DFT results

Calculations on Al1 Ga4 Ir6 Zn1 [P4mm] with DFT-r2SCAN yield a bulk modulus B of 246 GPa. In the lab, SiC (phase not stated) shows a bulk modulus of 230.2 GPa (Birch-Murnaghan fit to 68.4 GPa with K0' = 4, diamond anvil cell compression). With DFT-r2SCAN, we obtain for silicon carbide (SiC) [Pnma] a bulk modulus B of 224 GPa. With r2SCAN+rVV10, we obtain for ordered ZnSe0.5S0.5 [P-4m2] a bulk modulus B of 74 GPa. Calculations on Fe1 Ga1 O6 Y2 [P31m] with DFT-r2SCAN yield a bulk modulus B of 171 GPa. With DFT-r2SCAN, we obtain for Al1 Co1 Ge2 Rh1 [P3m1] a bulk modulus B of 156 GPa. Calculations on Cr1 O6 Te1 Tl1 [P-31c] with DFT-r2SCAN yield a bulk modulus B of 150 GPa. Calculations on Ge2 La1 Re4 [Pnnm] with DFT-PBEsol yield a bulk modulus B of 220 GPa. Calculations on Li1 Mg1 O6 Sb1 Ti1 [R3] with DFT-r2SCAN yield a bulk modulus B of 129 GPa.